Calculated properties

Q: What does rev-vdW-DF2 give for CI/Ru(0001)?
A: The smallest bond length between C of the adsorbate and Ru of the surface is 1.99 Å and the intramolecular C–I bond length of the adsorbed species is 2.12 Å.